[ωB97M-V/SMD//B3LYP-D4] aqueous reaction of H₃PO₄ with Si(NHSiH₃)₂(NH₂)–NH₂ (a molecular model of silicon nitride) to cleave the Si–N linkage, 3 added explicit waters, c(etchant) = 1 mol/L, along the associative path (remark: this method missed its lab check): electronic energy of adduct IM1 with respect to the separated reactants = -118.3 kJ mol⁻¹, electronic energy of TS2 (2 H transfers) relative to the separated reactants = -96.9 kJ mol⁻¹, ΔE_elec of INT2 (adduct) vs. separated reactants = -139.1 kJ mol⁻¹, ΔEel of the Si–N bond-breaking transition state TS3 vs. separated reactants = -110.9 kJ mol⁻¹
[ωB97M-V/SMD//B3LYP-D4] OH⁻-induced rupture of the Si–Si bond in the model SiGe cluster SiF₃-Si(SiH₃)(GeH₃)₂ in water, 3 added explicit waters, c(etchant) = 1 mol/L, along the associative path (remark: this method missed its lab check): electronic energy of adduct IM1 with respect to the separated reactants = -152.1 kJ mol⁻¹, ΔEel(TS2, Si–Si cleavage) vs. separated reactants = -102.4 kJ mol⁻¹, electronic energy ΔE of intermediate 2 (after bond scission, with a new group bound to the centre) referenced to the free reactants = -114.4 kJ mol⁻¹, ΔE(TS3, H transfer) relative to isolated reactants = -104.3 kJ mol⁻¹, electronic reaction energy from the separated reactants to the third intermediate, bond broken, new group on the center = -100.2 kJ mol⁻¹, electronic energy of TS4 (H transfer) relative to the separated reactants = -89.7 kJ mol⁻¹
[ωB97M-V/SMD//B3LYP-D4] H₃PO₄-assisted water cleavage of the B–N bond, BN cluster model B(OH)₂-NHBH₂, aqueous, 3 added explicit waters, c(etchant) = 1 mol/L, along the associative path (remark: this method missed its lab check): electronic energy of adduct IM1 with respect to the separated reactants = 1.0 kJ mol⁻¹